Computed values

crystal & space group & system & functional & remark & result \\
\hline
(La, W)-codoped t-ZrO$_2$ (P42/nmc) with dopants on 12.5% and 6.25% of cation sites, respectively & - & no applied stress, one SQS realization with cell contents Zr$_{26}$La$_4$W$_2$O$_{64}$ & DFT (PBEsol) & not checked against measurements; the tetragonal cell is distorted, and is tetragonal only on average & theoretical E$_g$ (counting any defect levels) 2.98 eV \\
elementary step SiHCl$_3$* → SiHCl$_2$* + Cl* on the Ni/Si-terminated NiSi(111) surface precovered by 1.3 iPr-amd nm⁻² & - & 1.54 nm² cell, iPr-amd: N,N'-diisopropylacetamidinate & RPBE//rev-vdW-DF2 & a lower path, on which other bonds change too, may exist & activation energy of the reverse reaction from the separately adsorbed products 2.49 eV; transition-state energy relative to the gas-phase reactant 2.22 eV \\
sapphire (Al$_2$O$_3$) & - & La substitutional on Al next to an O vacancy defect, net magnetization 1 μB (q = -1), 0 μB (q = -2) & hybrid DFT (HSE06) & the spin is unsure; such barriers missed their lab check, and real ones can be far lower & classical electron-capture energy barrier from the crossing of the configuration-coordinate curves, initial charge -1 0.19 eV; Marcus barrier for electron capture in charge state -1 0.19 eV \\
reaction Ru(EtCp)2* + H* → Ru(EtCp)* + EtCpH* on Al/Ru-terminated RuAl(110) & - & EtCpH: 1-ethylcyclopentadiene & r2SCAN+rVV10//rev-vdW-DF2 & the same calculation in rev-vdW-DF2 missed its lab check; the path may rise further; only an estimate, as no saddle converged; the slab's lower magnetic state isn't used & E$_{act}$ vs. separately adsorbed reactants 2.08 eV \\
the reaction Ni(CH2CHCH2)(Cp)* → Ni(Cp)* + CH2CHCH2* on Al/Ni-terminated NiAl(110) precovered with 12.8 Al per nm² & - & 0.94 nm² cell & harmonic transition-state theory on RPBE//rev-vdW-DF2 & the barrier may be far too high, as the path may not begin at the reactant's lowest pose; the surface itself rearranges; may be too fast, as any rise to the separated fragments isn't counted & reactive sticking coefficient at 300 °C (log10) -10.6 \\
bare Ir(111) surface & - & band of the Ir-F stretch of F bonded to Ir and Mo (2 modes per cell) at the reacting site after the step MoF6 → MoF5* + F*, cell area 1.0 nm² & r2SCAN+rVV10 & such values missed their lab check in r2SCAN+rVV10; the product may have lower forms & intensity-weighted mean harmonic frequency 418 cm^-1 \\
Pca2₁ HfO$_2$ with 12.5% Y on cation sites, compensated by vacancies on 3.12% of O sites & - & (001) film with ε$_{xx}$ = ε$_{yy}$ = 0% in the film plane, one Hf$_{28}$Y$_4$O$_{62}$ SQS supercell, homogeneous reversal, former spacer layers carrying the polarization afterwards and former polar layers acting as spacers & HSE06 on r2SCAN+rVV10 geometries & - & theoretical E$_g$ (at the transition state) 5.60 eV \\
Al(iPr-amd)Cl$_2$ on the Al-terminated Ni$_2$Al$_3$(10$\bar{1}$1) surface & - & iPr-amd: N,N'-diisopropylacetamidinate & r2SCAN+rVV10//rev-vdW-DF2 & the same calculation in rev-vdW-DF2 missed its lab check on binding energies; some starts fell apart, so it may be short-lived & harmonic ΔG$_{ads}$ at 200 °C, 10 Pa -0.17 eV; harmonic ΔG$_{ads}$ at 300 °C, 10 Pa 0.17 eV; harmonic ΔG$_{ads}$ at 400 °C, 10 Pa 0.52 eV \\
gaseous Mo(PhEt)(CO)3 & - & name: tricarbonyl(ethylbenzene)molybdenum & binary-encounter-Bethe (BEB) theory on G0W0 levels//ωB97X-D3(BJ) & not checked against measurements & Maxwellian-averaged ionization rate coefficient at an electron temperature of 2 eV 2.1e-15 m³/s; Maxwellian-averaged ionization rate coefficient at an electron temperature of 3 eV 1.1e-14 m³/s; Maxwellian-averaged ionization rate coefficient at an electron temperature of 5 eV 5.6e-14 m³/s; Maxwellian-averaged ionization rate coefficient at an electron temperature of 10 eV 2.6e-13 m³/s \\
O vacancy plus added NH near the interface between amorphous HfO$_2$ and the amorphous SiO$_2$ beneath it & - & depth in a-HfO$_2$ = 0.3 Å, relative to interface 1 & HISS & one site in one model; not checked against measurements & binding energy (positive if bound) relative to a free NH radical, charge +1 before and after 4.77 eV; binding energy (positive if bound) relative to a free NH radical, charge 0 before and after 6.20 eV \\
Nb & Im$\bar{3}$m & Ru_Nb at the 71° mixed 1/2⟨111⟩ dislocation, b = 1/2⟨111⟩, line direction ⟨111⟩, slip plane (110), defect spacing of 8.5 Å along the line & RPBE on PBEsol geometries & the same calculation in r2SCAN missed its lab check in other metals & binding energy to the dislocation (positive = attractive) 0.18 eV \\
pristine Cu(111) & - & Si atom (bonded to 2 H and 2 C, and to 2 Cu of the surface) of intact adsorbed SiH2Me2, θ = 1.14 nm⁻² & r2SCAN+rVV10 & - & Si-H bond distance 1.69 Å; Si-C bond distance 1.87 Å; bond length between adsorbate Si and surface Cu 2.39 Å; perpendicular height above the outermost heavy atom of the adsorbate-free substrate 2.1 Å \\
F on O's site in amorphous Ga-Zn oxide (Ga:Zn = 1:2) & - & at an O site originally bonded to Ga at 1.92 Å, Zn at 1.96 Å, Zn at 1.99 Å, Zn at 2.09 Å & hybrid DFT (HSE06) & a learned potential made the glass; not checked against measurements; one site in one model; includes a lasting rearrangement of the glass & Fermi level, counted upwards from the conduction band minimum, at which the ion takes two electrons and parts into a neutral O vacancy and a distant ion (charge +1) -0.06 eV \\
Co(iPr-amd)2 adsorbed on Co/Si-terminated CoSi(100) precovered with 3.8 I per nm² & - & 1.56 nm² cell, iPr-amd: N,N'-diisopropylacetamidinate & RPBE//rev-vdW-DF2 & the same calculation in rev-vdW-DF2 missed its lab check on clean surfaces; close to its periodic image, so may depend on the cell's size; the search may have missed a lower arrangement of the layer; the clean surface was searched harder than the layer; may be bound too weakly, as this method favours another spin; it binds differently on the clean surface & change in adsorption energy relative to the clean surface (positive = weaker binding) 0.81 eV \\
freestanding Hf$_{0.5}$Zr$_{0.5}$O$_2$ membrane with (001) faces and 6 cation layers, derived from the monoclinic P21/c polymorph & - & 2×1 cell with Hf and Zr in alternating planes, unpassivated surfaces, 2 In replacing Hf and 1 O vacancy per 53-Å² cell, dopants centrally placed & r2SCAN on r2SCAN+rVV10 geometries & not checked against measurements; its sign can depend on which middle layer the dopants took & change in the vacuum-level step ΔE$_{vac}$ due to doping (high-E$_{vac}$ minus low-E$_{vac}$ surface, labeled before doping) -0.32 eV \\
ZnO (zinc oxide) & - & In substitutional on Zn next to a Zn vacancy defect, lowest-energy configuration for each charge state & DD-r2SCAN & not checked against measurements & minimum principal component of the elastic dipole tensor, charge state -1, Fermi level at the valence band maximum (positive for expansion) -2.1 eV; median eigenvalue of P$_{ij}$ for q = -1 and E$_F$ = E$_v$ (positive = lattice expansion) 6.6 eV; highest principal component of the elastic dipole tensor, P$_{max}$ (charge state -1, Fermi level at the valence band maximum, positive for expansion of the host) 6.8 eV \\
densified non-crystalline SiO$_2$ & - & reaction Si-O + HCl → Si-Cl + H-O of one molecule with one Si-O bond, minimum over the sampled bonds of this type & r2SCAN on r2SCAN+rVV10 geometries & the same calculation in r2SCAN+rVV10 missed its lab check on reaction energies; the glass is a bond-switching model & ΔE$_r$ with respect to the isolated gas molecule and the empty glass host (exothermic if < 0) 0.01 eV \\
Zr & P6$_3$/mmc & Cu_Zr at the prismatic ⟨a⟩ edge dislocation, b = 1/3⟨11-20⟩, line direction [0001], slip plane (1$\bar{1}$00), one defect per 10.2 Å of dislocation line & DFT (PBEsol) & - & nearest-neighbor distance of Cu in the bulk 3.07 Å; q_Löwdin(Cu), bulk 0.56 e \\
BP & F$\bar{4}$3m & Cu interstitial at the B-core 30° Shockley partial dislocation, Burgers vector 1/6⟨112⟩, line along ⟨110⟩, glide plane (111), core structure: glide set, with its core atoms paired along the line, one defect per 12.8 Å of line & HSE06 on r2SCAN geometries & not checked against measurements & lowest-formation-energy charge state in the dislocation core, E$_F$ at midgap 1 e; lowest-formation-energy charge state in the bulk crystal, E$_F$ at midgap 1 e \\
planar-constrained hexagonal h-ZnO with 25% of the cations replaced by Na and 25% by Al & - & no applied stress, one SQS realization with cell contents Zn$_{24}$Na$_{12}$Al$_{12}$O$_{48}$ & r2SCAN+rVV10 & not checked against measurements & cell length a 3.483 Å; unit-cell edge c 4.280 Å \\
a single Mo adatom at a close-packed step of Au(100) & - & - & transition-state theory on PBEsol with r2SCAN+rVV10's prefactor & the same calculation in r2SCAN+rVV10 missed its lab check on barriers; the adatom is metastable, as it's lower once it enters or rearranges the surface & hop frequency per pathway along the bottom of the step at 25 °C 210 s⁻¹; hop frequency per pathway along the bottom of the step at 100 °C 24000 s⁻¹; hop frequency per pathway along the bottom of the step at 250 °C 5.2e+06 s⁻¹; hop frequency per pathway along the bottom of the step at 400 °C 1e+08 s⁻¹ \\
SiH$_3$SiH$_2$SiH$_2$ on Si-terminated PtSi(011) (cell axes b < a < c) pre-covered with 15.8 Si/nm² & - & surface cell area 1.58 nm² & optB88-vdW//rev-vdW-DF2 & the same calculation in rev-vdW-DF2 missed its lab check on clean surfaces; the surface itself rearranges; the layer rearranges into a lower form than its reference; the search may have missed a lower arrangement of the layer & ΔE$_{form}$ (ref. SiH$_4$(g) and H$_2$(g)) -1.28 eV; change in adsorption energy relative to the clean surface (positive = weaker binding) -0.20 eV \\
Si$_{0.5}$Ge$_{0.5}$(100)-2×1 with one H saturating the dangling bond of each dimer atom & - & etch step (*Si)Ge(OH)3 + H2O(g) → *SiH + Ge(OH)4(g) (H2O breaking the last Ge-Si back bond; once the site has reacted with 2 H2O), at the Ge atom initially coordinated to three O at 1.78, 1.79 and 1.80 Å and one Si at 2.39 Å, breaking the 2.39 Å bond, 1.22 nm² supercell & HSE06-D3(BJ)//r2SCAN+rVV10 with a CCSD(T) cluster correction & not checked against measurements; one random arrangement of the alloy & energy of adsorption before reaction (negative = favourable) -0.41 eV \\
β-Ga$_2$O$_3$ & C2/m & Mn substitutional on Ga, charge -1, spin 5/2, on the Ga site with 6 O at a mean 2.00 Å, about Cs symmetry, nucleus: O with 2 Ga at 1.80 to 1.89 Å and 1 Mn at 2.09 Å, 2.09 Å from the atom with the most spin, mean of 2 alike & r2SCAN on HSE06 geometries & in a test radical the isotropic part was over 25% off the all-electron value & isotropic ¹⁷O hyperfine constant A$_{iso}$ -10.5 MHz; axial component of the ¹⁷O hyperfine tensor, (A∥ − A$_{iso}$)/2 -1.15 MHz \\